Calculated properties

compound  case  method  distance from the Cl atom to its nearest neighbour, Sn (charge +1) [Å]  displacement of the Cl atom from the lattice site (charge +1) [Å]
alpha-tin monoxide  Cl substituting for O  DD-RSH-CAM  2.55  0.48